First-principles data

At the DFT (r2SCAN) level, ordered Hf0.5Ti0.5Ni in #11 shows a C11 of 230 GPa, a C12 of 132 GPa, a C13 of 130 GPa, a C22 of 238 GPa, a C23 of 144 GPa and a C33 of 196 GPa.
According to DFT (r2SCAN), scandium tantalum sulfide (ScTa4S8) in #194 has a C11 of 212 GPa, a C12 of 57.2 GPa, a C13 of 37.4 GPa, a C33 of 122 GPa and a C44 of 44.2 GPa.
At the DFT (r2SCAN) level, scandium zirconium nitride (Sc8ZrN6) in #148 shows a C15 of -12.2 GPa.
According to r2SCAN+U, NaCoPO4 in P21/c has a C11 of 73.0 GPa, a C12 of 33.0 GPa, a C13 of 45.7 GPa, a C22 of 59.6 GPa, a C23 of 41.6 GPa and a C33 of 93.7 GPa.
At the r2SCAN+rVV10 level, C24H30Dy2O18P6 in #2 shows a C11 of 28.9 GPa, a C12 of 13.0 GPa, a C13 of 9.0 GPa, a C22 of 30.6 GPa, a C23 of 13.9 GPa and a C33 of 48.3 GPa.
At the DFT (r2SCAN) level, B1 H4 N1 O8 P2 Zn1 in #2 shows a C24 of -4.0 GPa, a C25 of 2.1 GPa, a C26 of 0.6 GPa, a C34 of -5.1 GPa, a C35 of -7.1 GPa and a C36 of 4.0 GPa.
At the DFT (r2SCAN) level, the Y-Mg-Sn compound YMg2Sn in #123 shows a C11 of 108 GPa, a C12 of 49.4 GPa, a C13 of 23.8 GPa, a C33 of 98.7 GPa, a C44 of 48.4 GPa and a C66 of 57.1 GPa.
At the r2SCAN+U level, chromium tantalum molybdenum oxide (CrTaMoO6) in #15 shows a C44 of 69.1 GPa, a C55 of 119 GPa, a C66 of 101 GPa, a C15 of 19.0 GPa, a C25 of -10.1 GPa and a C35 of 6.7 GPa.